| Formula | Symmetry | Case | Method | Remark | Result |
|---|---|---|---|---|---|
| Ta3NbW2Cu2 | Pmm2 | - | MACE-MPA-0 (machine-learned potential) | without LO-TO splitting | top zone-centre optical mode 187 cm^-1 |
| Mg₅SrP₄ | #164 | +1.5% shear strain between [11-20] and [0001] | HSE06 | - | average distance from each atom to its closest neighbor 2.633 Å; shortest P–neighbor distance in the first coordination shell 2.549 Å; first-shell P bond distance (max.) 2.900 Å |
| PbZn₂Se₄ | #82 | - | MACE-MPA-0 (machine-learned potential) | - | bulk modulus B 32 GPa |
| CuTiSc₂ | #123 | -1.5% uniaxial strain along [001] | PBEsol | - | volume 18.1 A^3/atom |
| HfSe₃ | #11 | - | r2SCAN | - | theoretical minimum direct energy gap 0.833 eV |
| Al3VO7 | R3m | - | GW (G0W0@r²SCAN) | - | theoretical bandgap energy 6.28 eV |
| α-LiIO₃ | - | - | HSE06@PBE | - | theoretical minimum direct energy gap 4.912 eV |
| SnMn₃ | #223 | - | r²SCAN+rVV10 | not the ground state | formation enthalpy -0.05 eV per atom |
| Co₅FeCr₆ | #71 | - | SCAN+rVV10 | doubtful: it includes the strain energy of another functional's geometry | formation enthalpy 0.22 eV per atom |
| ordered Mg₀.₅Cd₀.₅Se | #115 | - | AM05 | - | volume 27.5 A^3/atom |
| PdFe₅Cu₂ | #44 | - | HISS | - | theoretical bandgap energy 0.00 eV |
| W₃V₄ | #139 | - | PET-OMat-S (machine-learned potential) | - | volume 14.6 A^3/atom |
| SnCu₄Mn | #160 | - | PBEsol+DMFT | - | largest long-lived d-shell local moment in the paramagnetic state 3.716 μB; largest instantaneous d-shell magnetic moment 3.814 μB |
| BeCd5Te6 | P3m1 | -2.4% biaxial strain in the (11-20) plane | PET-MAD-S 1.6 (machine-learned potential) | - | volume 32.4 A^3/atom |
| TaCo | Pm-3m | - | MS2 | not the ground state | density of states N(E) averaged over approximately EF ± 0.2 eV 0.370 states/eV per atom; mean carrier speed at the Fermi energy 4.845 10⁵ m/s; spin polarization near the Fermi level 28.54 %; highest spin moment of any atom 1.577 μB |
| IrLaSbO₆ | #149 | on the lattice of LaTaSbO6 | vdW-DF-C09 | - | theoretical bandgap energy 0.00 eV |
| Pd₃Pt₂Fe₃ | #115 | +4.5% biaxial strain in the (001) plane, other dimensions held | PBEsol | doubtful | strain energy 69.88 meV per atom |
| ordered Mg₀.₂Zn₀.₈O | #71 | +2% biaxial strain in the (001) plane | PBEsol | - | conduction-band effective mass 0.20 mₑ |
| NbZrSi₄C₆ | #25 | - | mTASK | - | theoretical bandgap energy 0.00 eV |
| Zr8OsRu | P-1 | +0.8% uniaxial strain along [001] | PBEsol | - | volume 20.1 A^3/atom |
| In₃Gd₂Ce | #123 | - | HSE06 | - | theoretical bandgap energy 0.00 eV |
| Zn₂Au₃Cu₃Ba₈ | #1 | - | PBEsol | - | density of states N(E) averaged over approximately EF ± 0.4 eV 0.758 states/eV per atom; E − E(Fmm2 order, 100% unlike pairs) 2.859 meV per atom |
| Mg₂Fr₄Se₃O | #8 | - | MS2 | - | conduction-band effective mass 0.25 mₑ |
| C7H6ClN3O4S2 | P1 | +1.5% biaxial strain in the (001) plane | rVV10 | doubtful: two programs disagree under rVV10 | conduction-band effective mass 4.40 mₑ |